Calculated properties

Task: estimate the r2SCAN on HSE06 geometries result for Be on Al's site next to a vacancy of Al in wurtzite AlN (space group P63mc) (charge -1, spin 3/2, about Cs symmetry, nucleus: N with 3 Al at 1.87 Å, 3.44 Å from the atom with the most spin) (remark: a state with opposed spins is lower; the ground state is unsure).
Answer: ¹⁴N quadrupole coupling constant e²qQ/h 5.03 MHz and Voronoi spin population of the atom 0.748 electrons